Relaxed structures from a DFT study of an ordered alloy with P on 1 of 16 Mo sites in Mo (Im-3m); neutral Mo15P cell of symmetry Pm-3m, in tension along [100]

They can include metastable forms, forms that only their symmetry keeps from distorting, and reference structures, such as a clean host or a free molecule. Many lattices were held, and may come from another functional.

The crystal with its guest (Mo15P), relaxed in r2SCAN with the lattice free:
{"group": "Pm-3m", "cell": {"a": 6.265}, "sites": [["Mo", "1b", 0.5, 0.5, 0.5], ["Mo", "3c", 0, 0.5, 0.5], ["Mo", "3d", 0, 0, 0.5], ["Mo", "8g", 0.2494, 0.2494, 0.2494], ["P", "1a", 0, 0, 0]]}

The crystal with its guest (Mo15P), relaxed in r2SCAN with its tensile strain held at 1% and its other strains free:
{"group": "P4/mmm", "cell": {"a": 6.247, "c": 6.328}, "sites": [["Mo", "1b", 0, 0, 0.5], ["Mo", "1c", 0.5, 0.5, 0], ["Mo", "1d", 0.5, 0.5, 0.5], ["Mo", "2e", 0, 0.5, 0.5], ["Mo", "2f", 0, 0.5, 0], ["Mo", "8r", 0.2494, 0.2494, 0.2495], ["P", "1a", 0, 0, 0]]}

The crystal with its guest (Mo15P), relaxed in r2SCAN with its tensile strain held at 2.5% and its other strains free:
{"group": "P4/mmm", "cell": {"a": 6.22, "c": 6.422}, "sites": [["Mo", "1b", 0, 0, 0.5], ["Mo", "1c", 0.5, 0.5, 0], ["Mo", "1d", 0.5, 0.5, 0.5], ["Mo", "2e", 0, 0.5, 0.5], ["Mo", "2f", 0, 0.5, 0], ["Mo", "8r", 0.2494, 0.2494, 0.2495], ["P", "1a", 0, 0, 0]]}

The crystal with its guest (Mo15P), relaxed in r2SCAN with its tensile strain held at 5% and its other strains free:
{"group": "P4/mmm", "cell": {"a": 6.175, "c": 6.578}, "sites": [["Mo", "1b", 0, 0, 0.5], ["Mo", "1c", 0.5, 0.5, 0], ["Mo", "1d", 0.5, 0.5, 0.5], ["Mo", "2e", 0, 0.5, 0.5], ["Mo", "2f", 0, 0.5, 0], ["Mo", "8r", 0.2491, 0.2491, 0.2495], ["P", "1a", 0, 0, 0]]}

The crystal with its guest (Mo15P), relaxed in r2SCAN with its tensile strain held at 7.5% and its other strains free:
{"group": "P4/mmm", "cell": {"a": 6.13, "c": 6.735}, "sites": [["Mo", "1b", 0, 0, 0.5], ["Mo", "1c", 0.5, 0.5, 0], ["Mo", "1d", 0.5, 0.5, 0.5], ["Mo", "2e", 0, 0.5, 0.5], ["Mo", "2f", 0, 0.5, 0], ["Mo", "8r", 0.2488, 0.2488, 0.2492], ["P", "1a", 0, 0, 0]]}

The crystal with its guest (Mo15P), relaxed in r2SCAN with its tensile strain held at 10% and its other strains free:
{"group": "P4/mmm", "cell": {"a": 6.085, "c": 6.892}, "sites": [["Mo", "1b", 0, 0, 0.5], ["Mo", "1c", 0.5, 0.5, 0], ["Mo", "1d", 0.5, 0.5, 0.5], ["Mo", "2e", 0, 0.5, 0.5], ["Mo", "2f", 0, 0.5, 0], ["Mo", "8r", 0.2486, 0.2486, 0.2487], ["P", "1a", 0, 0, 0]]}

The crystal with its guest (Mo15P), relaxed in r2SCAN with its tensile strain held at 15% and its other strains free:
{"group": "P4/mmm", "cell": {"a": 5.969, "c": 7.205}, "sites": [["Mo", "1b", 0, 0, 0.5], ["Mo", "1c", 0.5, 0.5, 0], ["Mo", "1d", 0.5, 0.5, 0.5], ["Mo", "2e", 0, 0.5, 0.5], ["Mo", "2f", 0, 0.5, 0], ["Mo", "8r", 0.2483, 0.2483, 0.2461], ["P", "1a", 0, 0, 0]]}

The crystal with its guest (Mo15P), relaxed in r2SCAN with its tensile strain held at 12.5% and its other strains free:
{"group": "P4/mmm", "cell": {"a": 6.032, "c": 7.048}, "sites": [["Mo", "1b", 0, 0, 0.5], ["Mo", "1c", 0.5, 0.5, 0], ["Mo", "1d", 0.5, 0.5, 0.5], ["Mo", "2e", 0, 0.5, 0.5], ["Mo", "2f", 0, 0.5, 0], ["Mo", "8r", 0.2485, 0.2485, 0.2479], ["P", "1a", 0, 0, 0]]}

The crystal with its guest (Mo15P), relaxed in PBEsol with the lattice free:
{"group": "Pm-3m", "cell": {"a": 6.225}, "sites": [["Mo", "1b", 0.5, 0.5, 0.5], ["Mo", "3c", 0, 0.5, 0.5], ["Mo", "3d", 0, 0, 0.5], ["Mo", "8g", 0.249, 0.249, 0.249], ["P", "1a", 0, 0, 0]]}

The crystal with its guest (Mo15P), relaxed in PBEsol with its tensile strain held at 1% and its other strains free:
{"group": "P4/mmm", "cell": {"a": 6.206, "c": 6.287}, "sites": [["Mo", "1b", 0, 0, 0.5], ["Mo", "1c", 0.5, 0.5, 0], ["Mo", "1d", 0.5, 0.5, 0.5], ["Mo", "2e", 0, 0.5, 0.5], ["Mo", "2f", 0, 0.5, 0], ["Mo", "8r", 0.249, 0.249, 0.249], ["P", "1a", 0, 0, 0]]}

The crystal with its guest (Mo15P), relaxed in PBEsol with its tensile strain held at 2.5% and its other strains free:
{"group": "P4/mmm", "cell": {"a": 6.178, "c": 6.381}, "sites": [["Mo", "1b", 0, 0, 0.5], ["Mo", "1c", 0.5, 0.5, 0], ["Mo", "1d", 0.5, 0.5, 0.5], ["Mo", "2e", 0, 0.5, 0.5], ["Mo", "2f", 0, 0.5, 0], ["Mo", "8r", 0.249, 0.249, 0.249], ["P", "1a", 0, 0, 0]]}

The crystal with its guest (Mo15P), relaxed in PBEsol with its tensile strain held at 5% and its other strains free:
{"group": "P4/mmm", "cell": {"a": 6.131, "c": 6.536}, "sites": [["Mo", "1b", 0, 0, 0.5], ["Mo", "1c", 0.5, 0.5, 0], ["Mo", "1d", 0.5, 0.5, 0.5], ["Mo", "2e", 0, 0.5, 0.5], ["Mo", "2f", 0, 0.5, 0], ["Mo", "8r", 0.2487, 0.2487, 0.2487], ["P", "1a", 0, 0, 0]]}

The crystal with its guest (Mo15P), relaxed in PBEsol with its tensile strain held at 7.5% and its other strains free:
{"group": "P4/mmm", "cell": {"a": 6.086, "c": 6.692}, "sites": [["Mo", "1b", 0, 0, 0.5], ["Mo", "1c", 0.5, 0.5, 0], ["Mo", "1d", 0.5, 0.5, 0.5], ["Mo", "2e", 0, 0.5, 0.5], ["Mo", "2f", 0, 0.5, 0], ["Mo", "8r", 0.2485, 0.2485, 0.2483], ["P", "1a", 0, 0, 0]]}

The crystal with its guest (Mo15P), relaxed in PBEsol with its tensile strain held at 10% and its other strains free:
{"group": "P4/mmm", "cell": {"a": 6.039, "c": 6.848}, "sites": [["Mo", "1b", 0, 0, 0.5], ["Mo", "1c", 0.5, 0.5, 0], ["Mo", "1d", 0.5, 0.5, 0.5], ["Mo", "2e", 0, 0.5, 0.5], ["Mo", "2f", 0, 0.5, 0], ["Mo", "8r", 0.2483, 0.2483, 0.2476], ["P", "1a", 0, 0, 0]]}

The crystal with its guest (Mo15P), relaxed in PBEsol with its tensile strain held at 15% and its other strains free:
{"group": "P4/mmm", "cell": {"a": 5.92, "c": 7.159}, "sites": [["Mo", "1b", 0, 0, 0.5], ["Mo", "1c", 0.5, 0.5, 0], ["Mo", "1d", 0.5, 0.5, 0.5], ["Mo", "2e", 0, 0.5, 0.5], ["Mo", "2f", 0, 0.5, 0], ["Mo", "8r", 0.2482, 0.2482, 0.2439], ["P", "1a", 0, 0, 0]]}

The crystal with its guest (Mo15P), relaxed in PBEsol with its tensile strain held at 13.75% and its other strains free:
{"group": "P4/mmm", "cell": {"a": 5.954, "c": 7.081}, "sites": [["Mo", "1b", 0, 0, 0.5], ["Mo", "1c", 0.5, 0.5, 0], ["Mo", "1d", 0.5, 0.5, 0.5], ["Mo", "2e", 0, 0.5, 0.5], ["Mo", "2f", 0, 0.5, 0], ["Mo", "8r", 0.2481, 0.2481, 0.2454], ["P", "1a", 0, 0, 0]]}

The crystal with its guest (Mo15P), relaxed in PBEsol with its tensile strain held at 12.5% and its other strains free:
{"group": "P4/mmm", "cell": {"a": 5.984, "c": 7.003}, "sites": [["Mo", "1b", 0, 0, 0.5], ["Mo", "1c", 0.5, 0.5, 0], ["Mo", "1d", 0.5, 0.5, 0.5], ["Mo", "2e", 0, 0.5, 0.5], ["Mo", "2f", 0, 0.5, 0], ["Mo", "8r", 0.2482, 0.2482, 0.2462], ["P", "1a", 0, 0, 0]]}

The crystal with its guest (Mo15P), relaxed in PBEsol with its tensile strain held at 11.25% and its other strains free:
{"group": "P4/mmm", "cell": {"a": 6.012, "c": 6.925}, "sites": [["Mo", "1b", 0, 0, 0.5], ["Mo", "1c", 0.5, 0.5, 0], ["Mo", "1d", 0.5, 0.5, 0.5], ["Mo", "2e", 0, 0.5, 0.5], ["Mo", "2f", 0, 0.5, 0], ["Mo", "8r", 0.2483, 0.2483, 0.247], ["P", "1a", 0, 0, 0]]}

The crystal with its guest (Mo15P), relaxed in RPBE with the lattice free:
{"group": "Pm-3m", "cell": {"a": 6.315}, "sites": [["Mo", "1b", 0.5, 0.5, 0.5], ["Mo", "3c", 0, 0.5, 0.5], ["Mo", "3d", 0, 0, 0.5], ["Mo", "8g", 0.2492, 0.2492, 0.2492], ["P", "1a", 0, 0, 0]]}

The crystal with its guest (Mo15P), relaxed in RPBE with its tensile strain held at 1% and its other strains free:
{"group": "P4/mmm", "cell": {"a": 6.297, "c": 6.378}, "sites": [["Mo", "1b", 0, 0, 0.5], ["Mo", "1c", 0.5, 0.5, 0], ["Mo", "1d", 0.5, 0.5, 0.5], ["Mo", "2e", 0, 0.5, 0.5], ["Mo", "2f", 0, 0.5, 0], ["Mo", "8r", 0.2492, 0.2492, 0.2492], ["P", "1a", 0, 0, 0]]}

The crystal with its guest (Mo15P), relaxed in RPBE with its tensile strain held at 2.5% and its other strains free:
{"group": "P4/mmm", "cell": {"a": 6.268, "c": 6.473}, "sites": [["Mo", "1b", 0, 0, 0.5], ["Mo", "1c", 0.5, 0.5, 0], ["Mo", "1d", 0.5, 0.5, 0.5], ["Mo", "2e", 0, 0.5, 0.5], ["Mo", "2f", 0, 0.5, 0], ["Mo", "8r", 0.2491, 0.2491, 0.2492], ["P", "1a", 0, 0, 0]]}

The crystal with its guest (Mo15P), relaxed in RPBE with its tensile strain held at 5% and its other strains free:
{"group": "P4/mmm", "cell": {"a": 6.222, "c": 6.631}, "sites": [["Mo", "1b", 0, 0, 0.5], ["Mo", "1c", 0.5, 0.5, 0], ["Mo", "1d", 0.5, 0.5, 0.5], ["Mo", "2e", 0, 0.5, 0.5], ["Mo", "2f", 0, 0.5, 0], ["Mo", "8r", 0.2489, 0.2489, 0.2491], ["P", "1a", 0, 0, 0]]}

The crystal with its guest (Mo15P), relaxed in RPBE with its tensile strain held at 7.5% and its other strains free:
{"group": "P4/mmm", "cell": {"a": 6.176, "c": 6.789}, "sites": [["Mo", "1b", 0, 0, 0.5], ["Mo", "1c", 0.5, 0.5, 0], ["Mo", "1d", 0.5, 0.5, 0.5], ["Mo", "2e", 0, 0.5, 0.5], ["Mo", "2f", 0, 0.5, 0], ["Mo", "8r", 0.2486, 0.2486, 0.2487], ["P", "1a", 0, 0, 0]]}

The crystal with its guest (Mo15P), relaxed in RPBE with its tensile strain held at 10% and its other strains free:
{"group": "P4/mmm", "cell": {"a": 6.129, "c": 6.947}, "sites": [["Mo", "1b", 0, 0, 0.5], ["Mo", "1c", 0.5, 0.5, 0], ["Mo", "1d", 0.5, 0.5, 0.5], ["Mo", "2e", 0, 0.5, 0.5], ["Mo", "2f", 0, 0.5, 0], ["Mo", "8r", 0.2484, 0.2484, 0.2482], ["P", "1a", 0, 0, 0]]}

The crystal with its guest (Mo15P), relaxed in RPBE with its tensile strain held at 15% and its other strains free:
{"group": "P4/mmm", "cell": {"a": 6.01, "c": 7.262}, "sites": [["Mo", "1b", 0, 0, 0.5], ["Mo", "1c", 0.5, 0.5, 0], ["Mo", "1d", 0.5, 0.5, 0.5], ["Mo", "2e", 0, 0.5, 0.5], ["Mo", "2f", 0, 0.5, 0], ["Mo", "8r", 0.2483, 0.2483, 0.2449], ["P", "1a", 0, 0, 0]]}

The crystal with its guest (Mo15P), relaxed in RPBE with its tensile strain held at 13.75% and its other strains free:
{"group": "P4/mmm", "cell": {"a": 6.045, "c": 7.183}, "sites": [["Mo", "1b", 0, 0, 0.5], ["Mo", "1c", 0.5, 0.5, 0], ["Mo", "1d", 0.5, 0.5, 0.5], ["Mo", "2e", 0, 0.5, 0.5], ["Mo", "2f", 0, 0.5, 0], ["Mo", "8r", 0.2482, 0.2482, 0.2463], ["P", "1a", 0, 0, 0]]}

The crystal with its guest (Mo15P), relaxed in RPBE with its tensile strain held at 12.5% and its other strains free:
{"group": "P4/mmm", "cell": {"a": 6.075, "c": 7.105}, "sites": [["Mo", "1b", 0, 0, 0.5], ["Mo", "1c", 0.5, 0.5, 0], ["Mo", "1d", 0.5, 0.5, 0.5], ["Mo", "2e", 0, 0.5, 0.5], ["Mo", "2f", 0, 0.5, 0], ["Mo", "8r", 0.2483, 0.2483, 0.2469], ["P", "1a", 0, 0, 0]]}

The crystal with its guest (Mo15P), relaxed in RPBE with its tensile strain held at 11.25% and its other strains free:
{"group": "P4/mmm", "cell": {"a": 6.103, "c": 7.026}, "sites": [["Mo", "1b", 0, 0, 0.5], ["Mo", "1c", 0.5, 0.5, 0], ["Mo", "1d", 0.5, 0.5, 0.5], ["Mo", "2e", 0, 0.5, 0.5], ["Mo", "2f", 0, 0.5, 0], ["Mo", "8r", 0.2484, 0.2484, 0.2477], ["P", "1a", 0, 0, 0]]}
